Calculated properties

a Si vacancy near the a-SiO2/a-InGaZnO4 heterojunction (1.8 Å into the amorphous SiO2 from interface 1) was studied in TASK (remark: one site in one model; a metastable level in HSE06; the defect moves or rebonds away from this site; includes a wider rearrangement of the stack; an unsure charge correction; the same calculation in HSE06 missed its lab check), where its -2/-3 trap level above the valence band edge of amorphous InGaZnO4 equals 1.85 eV and its -3/-4 trap level above the valence band edge of amorphous InGaZnO4 equals 0.47 eV.
Within TASK, O-deficient site (V_O) with added S close to the a-HfO2/a-InGaZnO4 interface (5.7 Å into the amorphous HfO2 from interface 1) (remark: one site in one model; one charge is only metastable; the defect moves or rebonds away from this site; includes a wider rearrangement of the stack; its depth differs with its charge; the same calculation in HSE06 missed its lab check) is found to have a +2/+1 trap level above the valence band edge of amorphous InGaZnO4 of 2.99 eV.